amorphous SiOₓ with x = 1.5 (modelled as Si44O66), one triplet O2 molecule, at one cell's bottleneck, in a ring of 7 Si and 5 O atoms, centred 2.14 Å from the nearest atom of the undisturbed glass, closest contact O to O 2.55 Å; rev-vdW-DF2 on r²SCAN+rVV10 geometries (remark: not checked against measurements; the glass is a bond-switching model; the search can miss sites where the gas takes an electron or reacts); permeation energy barrier ΔE_perm (top of the easiest pathway through the glass, with the free gas as zero): 0.66 eV; activation energy for diffusion, from the most stable site to the top of the easiest path through the glass: 0.92 eV
TiC (Fm-3m, No. 225), oxygen trapped by the carbon vacancy, vacancy creation plus O insertion beside 6 Ti, H2O dissociating to supply O and give off H2, removed C at the pure element's chemical potential; PBEsol on rescaled r²SCAN geometries (remark: not checked against measurements); heat of solution without zero-point correction: -1.74 eV; solution energy E_sol with r²SCAN ZPE: -1.96 eV
a-In-Ga-O (cation ratio In:Ga = 1:2), Ga atom (bonded to 6 O; 3.73 Å from the defect) at an O vacancy holding one H (charge +1; as H on metal; the missing O was bonded to 2 In and 1 Ga; nearest metals Ga at 1.9 Å, In at 2.7 Å, Ga at 3.0 Å, Ga at 3.2 Å and In at 3.2 Å); HSE06 on r²SCAN geometries (remark: such values missed their lab check; a learned potential made the glass); ⁷¹Ga quadrupolar coupling constant C_Q: 15.6 MHz
IrAl (Pm-3m, No. 221), manganese diffusion by exchange with a vacancy, occupying the Al lattice site, associated with a missing Al atom; r2SCAN (remark: not checked against measurements; the ideal crystal is unstable in this method); binding energy of the solute–vacancy pair (positive values mean binding): -0.15 eV
splitting of surface-bound Zn(C2H5)(acac) into Zn(C2H5)* and acac* at Co(0001), acac: acetylacetonate; harmonic transition-state theory on r²SCAN+rVV10//rev-vdW-DF2 (remark: the same calculation in rev-vdW-DF2 missed its lab check on barriers; the path may not begin at the reactant's pose; no saddle, as the path falls straight to the products); log10 of the reverse rate constant in s⁻¹ at 300 °C, per site at unit coverages: 6.7; log10 of the reaction probability per incident gas molecule at 300 °C: 0.0
the aqueous cleavage of the Si-N bond of SiF3-NHCH3 (a cluster model of SiCN) by OH⁻, 3 further explicit waters, etchant at 1 mol/L, associative path; ωB97M-V/C-PCM//B3LYP-D4 (remark: this method missed its lab check; the change with temperature is unreliable; ωB97M-V's Si-N barriers are far below those from measured etch rates); log10 of the per-bond transition state theory rate in s⁻¹ at 80 °C in 1 M etchant: 6.3
aqueous etch step in which HF2⁻ breaks the Si-O bond of the Ga-silicate cluster SiF3-OGa(OH)2(H2O), 3 extra explicit H2O, [etchant] = 1 M, associative alternative to the lowest pathway found; LC-ωPBE-D3(BJ)/SMD//B3LYP-D4 (remark: this method missed its lab check; the metal has fewer neighbors than in many solids, so may react far more easily than its film; the metal may hold too few waters; forms with a further bridge, which can be much lower, were left out); Δ‡G at 25 °C (greatest increase from the reactants or any preceding local minimum): 52.1 kJ/mol
CH2OH adsorbed on Rh(111) precovered with 1.9 (MeCp) per nm², 1.57 nm² cell; r²SCAN+rVV10//rev-vdW-DF2 (remark: the same calculation in rev-vdW-DF2 missed its lab check on clean surfaces; the slab's lower magnetic state isn't used; the clean surface's cell may differ in width); change in adsorption energy relative to the clean surface (positive = weaker binding): 0.16 eV
beta-Ga2O3 (C2/m, No. 12), tantalum dopant on a gallium site, charge +1, spin 1/2, on the Ga site with 6 O at a mean 2.00 Å, about Cs symmetry, nucleus: Ga with 4 O at 1.83 to 1.85 Å, 3.34 Å from the atom with the most spin, mean of 2 alike; HSE06 (remark: sensitive to the k-mesh); C_Q(⁶⁹Ga): 16.5 MHz; asymmetry of the EFG tensor: 0.26; Voronoi atomic spin population ρ: 0.005 electrons; local s-channel spin population (PAW-sphere projection): 0.003 electrons; net p-electron spin within the atom's projector augmented-wave sphere: 0.002 electrons; d contribution to the site's PAW-sphere spin magnetisation: 0.001 electrons
AlN, technetium dopant on an aluminum site, N↑ − N↓ equivalent to 2 μB at q = +2 and 1 μB at q = +1; HISS (remark: such values missed their lab check); emission FWHM at 0 K for electron capture in charge state +2: 0.51 eV; PL band width W(0 K) for hole capture by the +1 state: 0.51 eV
otherwise adsorbate-free Si(001)-(2×1), reaction F* + H* → HF(g) (recombinative desorption) at facing atoms of two dimer rows (Si-F and Si-H), surface cell area 2.36 nm²; transition-state theory on rev-vdW-DF2//r²SCAN+rVV10 (remark: r2SCAN+rVV10 missed its lab check on barriers; a state with two lone dangling bonds may have a lower, spin-polarized form); decadic logarithm of the kinetic constant for passing over the barrier, k in s⁻¹, at 400 °C: -4.6; decadic logarithm of the kinetic constant for passing over the barrier, k in s⁻¹, at 600 °C: -0.4; decadic logarithm of the kinetic constant for passing over the barrier, k in s⁻¹, at 800 °C: 2.2; decadic logarithm of the kinetic constant for passing over the barrier, k in s⁻¹, at 1000 °C: 4.1
the second transition state in the aqueous cleavage of the Si-O bond of Si(OH)3-OSi(OH)2F (a cluster model of SiO2) by acid hydrolysis with H3O⁺, 3 further explicit waters, etchant at 1 mol/L, associative path; at this point: 2 H transfers; B3LYP-D4/C-PCM; interatomic distance r(Si-O) for the bond to the departing group: 1.825 Å; magnitude of the imaginary frequency ν‡: 454 cm⁻¹
O interstitial near the amorphous Al2O3/amorphous InGaZnO4 interface, 6.0 Å into amorphous InGaZnO4 from interface 2, bonded to 2 O at charge +2 and to 1 Ga + 3 In + 1 Zn at charge -2; TASK (remark: one site in one model; the glass itself may hold the carrier; includes a wider rearrangement of the stack; the defect moves or rebonds away from this site; not converged with the cell's size; the same calculation in HSE06 missed its lab check); (+2/0) charge transition level above the VBM of amorphous InGaZnO4: 0.02 eV; (0/-2) charge transition level above the VBM of amorphous InGaZnO4: 0.81 eV
TiN(111)/Hf0.5Zr0.5O2 (orthorhombic)/TiN(111) + 5.6 O/nm², Ti atom (bonded to 3 N at 2.07 to 2.13 Å and 2 O at 2.13 to 2.20 Å; 2.1 Å from the defect's centre; in the electrode's outer plane that the polarization points towards) at an O vacancy (1.5 Å outside the electrode's outer plane that the polarization points towards) in a stack; r²SCAN ΔSCF (remark: atoms' shifts narrowly missed their lab check; one small model of the interface; the oxide has a head-to-head domain wall; includes a wider rearrangement of the stack; atoms move off their sites); Ti 2p3/2 core-electron binding energy (CEBE) from the Fermi level, with one-line calibration to experiment: 454.60 eV; shift in the titanium 2p binding energy from its average in the interior of the electrode in the structure without the defect: -0.56 eV
amorphous In-Ga-Zn-O (In:Ga:Zn = 2:1:2), O atom (bonded to 1 In, 1 Ga and 2 Zn; 2.84 Å from the defect) at an O vacancy (charge 0; the missing O was bonded to 1 Ga and 3 Zn; nearest metals Zn at 1.2 Å, Ga at 1.9 Å, Zn at 2.3 Å, Zn at 2.6 Å and Zn at 3.6 Å); LAK on r²SCAN geometries (remark: such values missed their lab check; a learned potential made the glass); NQCC C_Q for ¹⁷O: -2.61 MHz
a-Ga-Zn-O (cation ratio Ga:Zn = 1:1), H atom (of a hydroxyl; nearest O at 0.974 and 2.02 Å; its O has Ga at 1.92 Å (which has 4 O), Ga at 1.95 Å (4 O)) at an O vacancy holding two H (charge +2; as one H on metal and a hydroxyl; the missing O was bonded to 2 Ga and 1 Zn; nearest metals Ga at 1.9 Å, Ga at 1.9 Å, Ga at 3.5 Å, Zn at 3.8 Å and Ga at 3.8 Å); r2SCAN (remark: such values missed their lab check, which had only other elements; a learned potential made the glass; includes a lasting rearrangement of the glass); C_Q (e²qQ/h) of ²H: 0.265 MHz; asymmetry η_Q of the quadrupole coupling tensor: 0.10
TiSi2 (Cmcm, No. 63), platinum diffusion by exchange with a vacancy, substituting for Ti, with an Ti vacancy partner, cell setting a < c < b; PBEsol on r²SCAN geometries (remark: the same calculation in r2SCAN missed its lab check); activation energy of diffusion at a fixed vacancy concentration: 3.63 eV
amorphous In-Ga-Zn-O (In:Ga:Zn = 3:2:1), metal with a share of the trapped electrons at an O vacancy holding one H (charge -1; with two electrons trapped on metals); HSE06 on r²SCAN geometries (remark: such values missed their lab check, which had only other elements; a learned potential made the glass; most sites may ionize in a larger cell; some sites include a lasting rearrangement of the glass; most sites are probably less stable than at charge +1); magnitude of the ¹¹⁵In quadrupole coupling constant C_Q (e²qQ/h), mean of 3 sites bonded to 4 O and 1 H: 305 MHz; 10-site mean of the magnitude of C_Q = eQV_zz/h for In-115 bound to 5 O: 183 MHz
SiO2 (P3_121, No. 152), mode I cleavage on (10-10), α-quartz, cut through a 0.61 Å interplanar gap, terminations Si and O; r²SCAN+rVV10 on r²SCAN geometries (remark: not checked against measurements); maximum traction under rigid separation (estimated at the r2SCAN peak-traction opening): 58.6 GPa
surface reaction Si2Cl6* → SiCl2SiCl3* + Cl* on silicon-terminated CoSi2(111) precovered with 5.4 CH2CHCH2/nm², 1.12 nm² surface supercell; rev-vdW-DF2 (remark: the barrier may be too high, as the path starts above the reactants' lowest state; the surface itself rearranges; the layer rearranges into a higher form than its reference, and a lower one may exist; the barrier may be too low, as DFT didn't follow the whole path); r(Si···Cl) of the scissile bond in the transition structure: 2.61 Å; imaginary frequency of the transition state (magnitude, rigid slab): 150 cm⁻¹; net charge on the adsorbate at the saddle point (Bader partitioning): -0.63 e; change in forward activation energy on including zero-point energy: -0.05 eV
NiGa (Pm-3m, No. 221), mode I cleavage on (100), cleaved between atomic layers 1.44 Å apart, one surface Ga-terminated and the other Ni-terminated; r2SCAN (remark: r2SCAN probably overstates the clean faces' magnetism); tensile stress across the cleavage plane when rigidly opened by 1.05 Å: 21.9 GPa; tensile stress across the cleavage plane when rigidly opened by 1.4 Å: 17.7 GPa; tensile stress across the cleavage plane when rigidly opened by 1.9 Å: 11.4 GPa; tensile stress across the cleavage plane when rigidly opened by 2.6 Å: 4.89 GPa; tensile stress across the cleavage plane when rigidly opened by 3.6 Å: 1.20 GPa
clean Ir(111), band of the Mo-Cl stretch of Cl bonded to Mo (one mode per cell) at the reacting site after the step MoO2Cl2 → MoOCl2* + O*, 1.0 nm² supercell; rev-vdW-DF2 (remark: such values missed their lab check in r2SCAN+rVV10; the product may have lower forms); harmonic normal-mode frequency: 401 cm⁻¹
ZnO, sulfur-vacancy pair (S_O–V_O), total magnetic moment 0 μB for q = +2 and 1 μB for q = +1, metastable configuration at q = +1; HSE06 (remark: one charge is never the lowest (negative U); from an extrapolated curve; such values missed their lab check); E_rel (q = +1, from the q = +2 geometry): 1.12 eV; electron–phonon coupling strength (Huang–Rhys factor) in charge state +1, from the geometry of charge state +2: 63
polar orthorhombic HfO2 (Pca2_1, No. 29), tungsten dopant on a hafnium site, charge +1, spin 1/2, about C1 symmetry, nucleus: O with 1 W at 2.06 Å and 3 Hf at 2.16 to 2.30 Å, 2.06 Å from the atom with the most spin; r²SCAN on HSE06 geometries (remark: the electron may be partly the host's own); e²qQ/h for ¹⁷O: -2.08 MHz; Voronoi atomic spin population ρ: 0.039 electrons
MgO, gold dopant on a magnesium site, charge +2, spin 1/2, about D4h symmetry; PBEsol on HSE06 geometries; net unpaired spin on all gold atoms combined: 0.36 electrons; net unpaired spin on all magnesium atoms combined: 0.02 electrons; net unpaired spin on all oxygen atoms combined: 0.62 electrons
a-In-Ga-O (cation ratio In:Ga = 2:1), In atom (bonded to 4 O and 1 H; to 6 O without the defect; 1.93 Å from the defect) at interstitial H (charge -1; as H on metal; nearest metals In at 1.8 Å, In at 1.9 Å, In at 2.9 Å, In at 3.0 Å and Ga at 3.7 Å); r2SCAN (remark: such values missed their lab check, which had only other elements; a learned potential made the glass; usually not the lowest form at this charge); C_Q (e²qQ/h) of ¹¹⁵In: -191 MHz; asymmetry η_Q of the quadrupole coupling tensor: 0.41
NbN (P-6m2, No. 187), iridium dopant on a nitrogen site, chemical-potential range limited by precipitation of the pure elements or by vacancies forming spontaneously, without other compounds as competing phases; RPBE on r²SCAN geometries (remark: not checked against measurements); Ir impurity formation energy in the Nb-rich limit, referenced to bulk Ir: 6.61 eV; Ir impurity formation energy in the N-rich limit, referenced to bulk Ir: 8.52 eV
interstitial H in amorphous In-Si oxide (In:Si = 5:1), charge -1, as a hydroxyl whose O is bonded to In at 2.08 Å, In at 2.18 Å, In at 2.44 Å, with the next O 2.67 Å from H; r2SCAN (remark: a learned potential made the glass; this method's wavenumbers just missed their lab check); calculated harmonic O-H stretch frequency: 3066 cm⁻¹; O-H bond length: 0.993 Å; Bader atomic charge of H: 0.48 e
gaseous Ga(OMe)3, name: trimethoxogallium; binary-encounter-Bethe (BEB) theory on G0W0 levels//ωB97X-D3(BJ) (remark: not checked against measurements); electron-impact TICS at 12 eV: 0.432 Å²; electron-impact TICS at 15 eV: 1.79 Å²; electron-impact TICS at 20 eV: 5.26 Å²; electron-impact TICS at 30 eV: 10.6 Å²; electron-impact TICS at 50 eV: 15.6 Å²; electron-impact TICS at 70 eV: 17.0 Å²
4H-SiC, beryllium-titanium pair (Be_Si–Ti_Si), 4H polytype, charge 0, spin 1, on the hexagonal site of Si and the quasi-cubic site of Si, about Cs symmetry, nucleus: C with 3 Si at 1.86 to 1.87 Å and 1 Be at 2.05 Å, with the most spin, mean of 2 alike; r²SCAN on HSE06 geometries (remark: in a test radical the isotropic part was over 25% off the all-electron value); carbon-13 contact hyperfine coupling: 39.3 MHz; ¹³C anisotropic hyperfine parameter b (A∥ = a + 2b): 18.4 MHz
OH adsorbed on fluorinated α-Al2O3(0001), with 5.1 terminal F and 5.1 bridging F per nm², coverage 0.73 per nm², intact; ωB97M-V//r²SCAN+rVV10 (remark: not checked against measurements); adsorption energy (negative if bound): -0.85 eV
MgAl2O4 (amorphous), reaction Mg-O + HF → Mg-F + H-O of one molecule with one Mg-O bond, attack at Mg in 5-fold O coordination, breaking a typical 2.2 Å bond to O, which has 2 Al and 2 Mg nearest neighbors and bond angles of 90°, 95° and 106° with that bond; PBE0-D3(BJ) on r²SCAN+rVV10 geometries (remark: a learned potential made the glass); computed zone-centre energy gap of the cell prior to the molecule's arrival: 6.05 eV